Simulation summary

[r2SCAN] Nb₃GaC [Cmcm, no. 63], (130) face: work function Φ = 4.4 eV
[r2SCAN] CrB3 [R-3m], (10-14) surface, no spin: work function Φ = 5.4 eV